Simulation summary

Calculations on triclinic C$_{22}$H$_{12}$N$_2$O$_2$S (space group #2) (at p = 0.5 GPa) with AK13 yield a theoretical direct gap E$_g$,dir of 1.155 eV.
Calculations on Y2ScZn6Al6 (space group Fmmm) with DFT (r2SCAN) yield a maximum first-shell Y–neighbour separation r$_{max}$ of 3.413 angstrom.
Calculations on orthorhombic ordered In$_{0.8}$Ga$_{0.2}$P$_{0.8}$Sb$_{0.2}$ (space group #44) with MACE-MPA-0 (machine-learned potential) yield a Hill-averaged shear modulus G$_H$ of 24.50 GPa, a Young's modulus (Voigt–Reuss–Hill average) of 64.74 GPa, a Voigt-Reuss-Hill Poisson ratio ν$_{VRH}$ of 0.321, an estimated Vickers hardness (empirical correlation) of 3.700 GPa, a v$_L$ (polycrystal) of 4.433 km/s and a shear sound speed (polycrystalline) of 2.275 km/s.
With CHGNet 0.3.0 (machine-learned potential), we obtain for Ge3Si3C2 (space group Pmm2) (-2.4% uniaxial strain along [001]) (remark: doubtful: it relaxed to a cell whose proportions differ from the given one's by over 8%) an atomic volume of 16 Å^3/atom.